Zn2SeTe (R3m), +1% uniaxial strain along [0001] / Stillinger-Weber (force field) / volume: 25.8 Å³/atom
trigonal In2AlP3 (No. 156), in the unit cell of In2AlAs3 / DFT-PBEsol / electron effective mass: 0.05 m_e
orthorhombic Mg2SeTe (No. 31) / SevenNet-0 (machine-learned potential) (remark: without LO-TO splitting) / highest zone-center phonon: 260 cm-1
tetragonal SiSeH2 (No. 123) / DFT-PBEsol / density of states within about 0.2 eV of the Fermi level: 0.318 states/eV per atom / mean Fermi velocity: 6.635 10⁵ m/s